First-principles data

Co substituting for Cu at the (211) twin boundary in θ-CuAl2, 1.36 solute atoms/nm² / r²SCAN (remark: not checked against measurements; may include another fault beside the boundary) / segregation energy relative to the equivalent site in bulk CuAl2 (negative if bound), most stable site: -0.32 eV